| formula | case | theory | remark | log10 of the backward rate constant in s⁻¹ (300 °C, per site at unit coverages) |
|---|---|---|---|---|
| surface reaction RuO(C6H6)_ads → Ru(C6H6)_ads + O_ads on single-crystal Ru(10-11) | - | harmonic transition-state theory on optB88-vdW//rev-vdW-DF2 | the same calculation in rev-vdW-DF2 missed its lab check on barriers; an adsorbate's ring lies on the surface, and has nearly left its metal; close to its periodic image, so may depend on the cell's size | 8.6 |
| reaction Ir(EtCp)(chd)* → Ir(cyclo[CH2CHCHCHCHCH])(EtCp)* + H* on Ir(100) | chd: 1,3-cyclohexadiene | harmonic transition-state theory on rev-vdW-DF2 | this method missed its lab check on barriers; an adsorbate's ring lies on the surface, and has nearly left its metal | -27.2 |
| the reaction Rh(C2H4)2(Cp)* + O* → Rh(cyclo[CCHCHCHCH])(C2H4)2* + OH* on Rh(111) | - | harmonic transition-state theory on optB88-vdW//rev-vdW-DF2 | the same calculation in rev-vdW-DF2 missed its lab check on barriers; an adsorbate's ring lies on the surface, and has nearly left its metal | -8.4 |